{"compound": "half-Heusler LuNiBi", "system": "negative charge carriers (e⁻)", "method": "HSE06 + spin-orbit coupling", "largest ratio of power factor to scattering time at 300 K [×10¹⁰ W/(m K² s)]": 21, "largest ratio of power factor to scattering time at 600 K [×10¹⁰ W/(m K² s)]": 49, "largest ratio of power factor to scattering time at 900 K [×10¹⁰ W/(m K² s)]": 82}
{"compound": "AgScP₂S₆", "space_group": "#163", "system": "negative charge carriers (e⁻)", "method": "r2SCAN + spin-orbit coupling", "largest ratio of power factor to scattering time at 300 K [×10¹⁰ W/(m K² s)]": 19, "largest ratio of power factor to scattering time at 600 K [×10¹⁰ W/(m K² s)]": 25, "largest ratio of power factor to scattering time at 900 K [×10¹⁰ W/(m K² s)]": 27}